Computed values

An O vacancy (charge 0; 5.2 Å into the amorphous Al2O3 from the interface; nearest its centre are Al at 1.6 Å, Al at 2.0 Å and Al at 2.1 Å) in a stack of Al2O3 on In3GaZn2O8 (both amorphous) was studied in PBEsol on HSE06 geometries (remark: atoms' shifts narrowly missed their lab check; one small model of the interface), where its initial-state Al 2p binding-energy shift caused by the defect (one atom 1.6 Å from the defect's centre) equals -0.05 eV, its initial-state Al 2p binding-energy shift caused by the defect (one atom 2.0 Å from the defect's centre) equals 0.08 eV, its initial-state Al 2p binding-energy shift caused by the defect (one atom 2.1 Å from the defect's centre, the lower in value of 2 sorts there) equals 0.14 eV, its initial-state Al 2p binding-energy shift caused by the defect (one atom 2.1 Å from the defect's centre, the higher in value of 2 sorts there) equals 0.20 eV, its initial-state O 1s binding-energy shift caused by the defect (mean over 2 atoms 2.5 Å from the defect's centre) equals 0.38 eV and its initial-state O 1s binding-energy shift caused by the defect (one atom 2.7 Å from the defect's centre, the lower in value of 2 sorts there) equals 0.03 eV.
The reaction GeH4(g) + NH2* → NH(GeH3)* + H2(g) (exchange with a surface group; the two bonds swap partners) at a surface Ga atom on otherwise clean GaN(10-10) (a neighbouring N bears H, 1.32 nm² cell) was studied in ωB97M-V//r2SCAN+rVV10 (remark: not checked against measurements), where its adsorption energy before reaction (negative if bound) equals -0.51 eV, its reaction energy (from the separated reactants to the separated products) equals -0.16 eV, its reaction energy (from the separated reactants to the adsorbed products, before desorption) equals -0.36 eV and its desorption energy of the gaseous product equals 0.19 eV.
Within DFT-r2SCAN, an O atom (bonded to 1 In and 4 Zn at 1.94 to 2.26 Å) in non-crystalline In-Zn oxide of metal composition In:Zn = 1:2 (defect-free quenched configuration #5) (remark: such values missed their lab check; a learned potential made the glass) is found to have a quadrupole coupling C_Q of ¹⁷O of -1.37 MHz and a field-gradient asymmetry η of 0.28.
A Ca-for-Hf substitution paired with an O vacancy (CaHf–VO) in monoclinic HfO2 (q = -1, S = 1/2, 3-fold coordinated O site with a mean Hf–O distance of 2.08 Å, approximate C1 symmetry) was studied in DFT-HSE06, where its net spin on all the Ca atoms equals 0.12 electrons, its net spin on all the Hf atoms equals 0.57 electrons and its net spin on all the O atoms equals 0.30 electrons.
Within RPBE-D3//r2SCAN+rVV10, EtNH2 adsorbed on Si(111), with one H on each top Si atom (not dissociated, surface concentration 0.87E14 cm-2) (remark: not checked against measurements) is found to have an adsorption energy (negative if bound) of -0.23 eV.
Within harmonic transition-state theory on RPBE//rev-vdW-DF2, the CCHCC* → CCHC* + C* step on the Si-terminated (210) surface of HfSi (axes b < c < a) is found to have a log10 of the forward rate constant in s⁻¹ (200 °C) of -0.3, a log10 of the forward rate constant in s⁻¹ (300 °C) of 2.1 and a log10 of the forward rate constant in s⁻¹ (400 °C) of 3.7.
gaseous CoH2Cl (name: chlorodihydridocobalt) was studied in G0W0@ωB97X-D3(BJ)//ωB97X-D3(BJ) (remark: not checked against measurements; a ground state's spin is unsure; a species has a lower, rearranged form), where its binding energy of occupied level 1 (counted from the highest, with levels of like energy grouped) equals 10.1 eV, its binding energy of occupied level 2 (counted from the highest, with levels of like energy grouped) equals 10.2 eV, its binding energy of occupied level 3 (counted from the highest, with levels of like energy grouped) equals 11.8 eV, its binding energy of occupied level 4 (counted from the highest, with levels of like energy grouped) equals 11.9 eV, its binding energy of occupied level 5 (counted from the highest, with levels of like energy grouped) equals 12.0 eV and its binding energy of occupied level 6 (counted from the highest, with levels of like energy grouped) equals 12.6 eV.
the surface step AlI2* + NiCl2* → AlClI2* + NiCl* on the aluminum-terminated (100) face of NiAl was studied in optB88-vdW//rev-vdW-DF2 (remark: the same calculation in rev-vdW-DF2 missed its lab check; an adsorbate has partly split), where its activation barrier from the separately adsorbed reactants equals 0.45 eV.
Within DD-r2SCAN, a Cl-for-N substitution (ClN) in w-AlN (total magnetic moment 0 μB for q = +2 and 1 μB for q = +1) (remark: from an extrapolated curve; such values missed their lab check) is found to have a relaxation energy (charge +1, from the geometry of charge +2) of 1.35 eV and a Huang Rhys factor (charge +1, from the geometry of charge +2) of 22.
Within DFT-PBEsol, diffusion of the pair of substitutional Ta and a vacancy on Si sites along the (114)[1-10] symmetric tilt grain boundary in C11b MoSi2 (remark: not checked against measurements; may be too low, as the bulk's cell is small) is found to have a segregation energy from the same defect in bulk MoSi2 (negative if bound) of -4.03 eV.
N on O's site next to Sc on Hf's site in HfZrO4 (Pc) (polar orthorhombic phase, Hf and Zr in alternate (001) planes, charge +3, spin 1/2, on the O site with 2 Hf and 1 Zr at a mean 2.11 Å, about C1 symmetry, nucleus: N with 2 O at 1.34 to 1.35 Å, 1 Sc at 2.29 Å and 1 Hf at 2.30 Å, part of the defect and with the most spin) was studied in DD-PBE0 on HSE06 geometries, where its isotropic ¹⁴N hyperfine coupling a equals 29.9 MHz, its axial ¹⁴N hyperfine coupling b (A∥ = a + 2b) equals 34.5 MHz, its quadrupole coupling eQVzz/h of ¹⁴N equals 4.62 MHz and its net spin on the atom (in its Voronoi cell) equals 0.562 electrons.
Within DFT-r2SCAN, interstitial C at the coincidence interface of C54 TiSi2(001) with N-terminated wurtzite AlN(000-1) (most stable interstitial site, one solute atom per 0.79 nm², matched at 4:9 surface cells, rotated by 0.1°, AlN strained by 2.5% and 1.9%, with a the shortest axis and c the longest) (remark: not checked against measurements; an idealized interface, with no sites tried inside the AlN) is found to have a segregation energy from an interstitial site in bulk TiSi2 (negative if bound) of -2.36 eV.